Computed values

formula  space group  system  method  remark  result
rhombohedral VMoMnFeAl  R3m, no. 160  neutral vanadium on the aluminum site, 35-atom simulation cell, with respect to the elemental phases  r2SCAN  -  formation enthalpy 1.04 eV
trigonal ordered Ga₀.₅Al₀.₅P₀.₅As₀.₅  P3m1, no. 156  neutral aluminum on the phosphorus site, 36-atom simulation cell, with respect to the elemental phases  r2SCAN  -  formation enthalpy 4.22 eV
orthorhombic SrAg₄Ge₂  Cmmm, no. 65  (100) slab, slab thickness = 11.0 Å  PBEsol  doubtful  N(E) within ~0.2 eV of EF 0.375 states/eV per atom
monoclinic Ti₂Nb₄N₃  Cm, no. 8  hafnium atom occupying a niobium lattice site (site 3 of 3), 1/12 substitution  r2SCAN+SOC  -  N(E) within ~0.4 eV of EF 0.408 states/eV per atom
ZrTi2Pt3Si3  P3m1  -  TM  -  calculated minimum direct energy gap 1.474 eV
monoclinic ordered MgTe₀.₅S₀.₅  Cm, no. 8  -  LDA  -  G_VRH 12.23 GPa; Young's modulus E in the Hill approximation 33.29 GPa; ν (Hill average) 0.361; aggregate compressional wave velocity VP 4.198 km s⁻¹; shear sound speed (polycrystalline) 1.955 km s⁻¹; Debye temperature from elastic constants 218.4 K
orthorhombic ordered NbAs₀.₅P₀.₅  Imm2, no. 44  (010) slab, slab thickness = 15.3 Å  PBEsol  -  γ_surf 2.63 J/m^2
monoclinic Cu₂In₂Sb  C2/m, no. 12  platinum atom occupying a copper lattice site, 1/12 substitution  r2SCAN  -  unit cell dimension a 9.342 Å; lattice parameter b 3.870 Å; c-axis length 6.176 Å; average distance from the impurity site to the 8 nearest atoms 2.757 Å; change in average atomic volume 0.632 %